VO2 (vanadium dioxide) (space group Pnma, #62), (001) surface plane, 8.4 Å thin film by PBEsol -> vacuum work function 4.48 eV; vs measured: VO2 (P21/c): work function = 4.81 eV
Pb3GeSe4 (space group I4/mmm, #139) by r2SCAN (remark: doubtful: it includes the strain energy of another functional's geometry) -> formation enthalpy -0.50 eV atom⁻¹
AlPO4 (aluminium phosphate) (space group P21, #4), (001) surface plane, 13.5 Å thin film by PBE -> calculated minimum direct energy gap 4.485 eV
LiSi2N3 (space group Cmc21, #36), (110) surface plane, 4.6 Å thin film by HSE06@PBE -> ionization potential (IP) 6.10 eV
Y2Zr2O7 (space group Fd-3m) by r2SCAN (remark: doubtful) -> hole effective mass (harmonic mean over directions) 1.253 m_e
L12 PdCu3, (111) surface plane, 4.3 Å thin film by LDA -> vacuum work function 5.27 eV
tetragonal strontium hafnate by SevenNet-l3i5 (machine-learned potential) -> formation enthalpy -3.39 eV atom⁻¹; vs measured: SrHfO3 (monoclinic): formation enthalpy = -3.787 eV/atom
InGa2P3 (space group Cmc21, #36), (110) surface plane, 3.9 Å thin film by r2SCAN -> average distance from each atom to its closest neighbor 2.318 Å, distance between the top and bottom atomic planes of the slab 3.122 Å, shortest interatomic distance 2.281 Å
anhydrite (CaSO4) (space group Cmcm), (100) surface, 10.5 Å film by r2SCAN+D3(BJ)-ATM -> calculated bandgap 6.45 eV
ZnHgIn4S8 (space group F-43m, #216) by PBE (remark: doubtful) -> average ε_∞ 8.387, direction-averaged n(0) 2.896
alpha-aluminium fluoride, (10-10) surface plane, 7.1 Å thin film by PBEsol -> average distance from each atom to its closest neighbor 1.726 Å, distance between the top and bottom atomic planes of the slab 8.321 Å, shortest interatomic distance 1.638 Å
Cd2AsP3 (space group C2, #5) by r2SCAN -> hole effective mass (harmonic mean over directions) 0.617 m_e, highest Γ-point phonon frequency of the simulation cell 443.8 cm^-1, enthalpy of mixing ΔH_mix from the I4122 end members CdAs2 and CdP2 11.58 meV atom⁻¹
RbZrFeAs2 (space group I-4m2, #119), (100) surface plane, 8.4 Å thin film by WC (remark: doubtful: it includes the strain energy of another functional's geometry) -> specific surface energy 1.00 J/m²
TiAg3 (space group Pm-3m), (111) surface, 7.1 Å film by LDA -> net spin moment 0.46 μB per atom
In4O3Te3 (space group Cm, #8) by PBEsol -> V/N 22.8 Å³/atom
CsRbSnI6 (space group F-43m) by PBEsol0 (remark: doubtful: it includes the strain energy of another functional's geometry) -> enthalpy of mixing ΔH_mix from the Fm-3m end members Cs2SnI6 and Rb2SnI6 0.171 meV atom⁻¹
B32 LiCd, (111) surface plane, 3.9 Å thin film by WC -> calculated bandgap 0.00 eV
RhCuAl4 (space group I422, #97), (100) surface plane, 12.0 Å thin film by LDA -> vacuum work function 4.43 eV
skippenite (Bi2Se2Te) (space group R-3m), sheet, 3 layers by LDA -> electron affinity χ 5.08 eV
γ-Fe2SiO4 (space group Fd-3m) by LDA -> net spin moment 1.14 μB per atom
Ge5Si11 (space group Pm, #6), neutral Ge-site vacancy (VGe) (site 4 of 5), 32-atom cell, Ge-rich growth conditions by PBE (remark: doubtful: the cell, or its vacuum, may be too small for this result) -> defect formation enthalpy ΔH_f 2.26 eV
YScSiO5 (space group C2) by SevenNet-0 (machine-learned potential) -> K_0 120 GPa
Ti2W3 (space group C2/m, #12) by EAM (force field) -> isotropic shear modulus μ (Hill approximation) 92.04 GPa, Young's modulus E in the Hill approximation 237.7 GPa, Hill-averaged Poisson ratio 0.291, longitudinal wave speed c_L in a polycrystal 4.929 km s⁻¹, polycrystalline transverse sound velocity 2.675 km s⁻¹, Debye temperature from elastic constants 347.6 K
ZrVS4 (space group Pc, #7) by PBEsol -> V/N 17.5 Å³/atom
Ba2SrPbO (space group P4/mmm, #123) by MACE-MPA-0 (machine-learned potential) -> isotropic shear modulus μ (Hill approximation) 23.81 GPa, Young's modulus E in the Hill approximation 58.96 GPa, highest Γ-point phonon frequency of the simulation cell 152.9 cm^-1, Hill-averaged Poisson ratio 0.238, longitudinal wave speed c_L in a polycrystal 3.385 km s⁻¹, polycrystalline transverse sound velocity 1.984 km s⁻¹
Ca3SSe2 (space group P-6m2, #187) by revPBE+D3(BJ) -> effective mass of electrons 0.58 m_e
BaNi2As2 (space group C2/m, #12), (001) surface plane, 11.7 Å thin film by r2SCAN (remark: doubtful: it includes the strain energy of another functional's geometry) -> specific surface energy 0.66 J/m²
Ge3Si5 (space group Amm2, #38) by GFN1-xTB (tight binding) -> K_0 79 GPa
HfPtSi2 (space group Pmn21, #31), As-on-Si substitution (AsSi) (next to 3 Hf, 4 Pt and 3 Si), substituted fraction x = 1/16 by PET-MAD-S 1.6 (machine-learned potential) -> substitution energy E_sub 0.90 eV
Hf4S5ClSe2 (space group P3m1), far pair by r2SCAN (remark: doubtful: the moment doesn't fit the electron count, so bands are partly filled on this k-mesh) -> total magnetic moment per cell 0.782 μ_B, max. atomic spin moment m_s 0.048 μ_B
ScAlN2 (space group Pmn21, #31), neutral Sc-on-Al antisite defect (ScAl), calculated in a cell of 32 atoms by PBE -> mean outward relaxation of the nearest neighbours around the defect 0.142 Å, maximum host-atom displacement Δr_max 0.198 Å
Li2AgSb (space group Cmcm), Ge substituting for Sb, 1 in 8 by PBE -> unit cell dimension a 8.096 Å, lattice parameter b 7.243 Å, cell parameter along the c axis 5.537 Å, avg. dopant–NN distance (10 neighbors) 2.867 Å, per-atom volume change ΔV/V_0 -2.110 %